- Mn$_{4}$FeIr$_{3}$ (I4/mmm, No. 139): DFT-PBEsol cell parameter a 4.150 angstrom, lattice parameter c 11.91 angstrom, ρ 13.80 g/cc, mean NN distance 2.537 angstrom
- MnI3 (P63/mcm): hybrid DFT (HSE06) net spin moment 1.0 Bohr magnetons per atom